## CaTe2O5 in P21/c
r2SCAN+U, scaled to measurement results
r²SCAN+U emission energy Eem of Mn²⁺: 2.02 eV